Computed values

crystal; system; method; remark; oxygen-17 quadrupolar coupling C_Q [MHz]
amorphous InGaZnO4; "O atom (bonded to 1 In and 2 Ga; to 1 In, 2 Ga and 1 Zn without the defect; 3.87 Å from the defect) at interstitial H (charge -1; as a hydroxyl; nearest metals Zn at 2.4 Å, Ga at 2.5 Å, Ga at 2.5 Å, In at 2.7 Å and Zn at 3.2 Å)"; HSE06 on r²SCAN geometries; "such values missed their lab check; a learned potential made the glass; metals trap two of the electrons, and in HSE06 such forms are almost never as stable as charge +1; includes a lasting rearrangement of the glass"; 4.31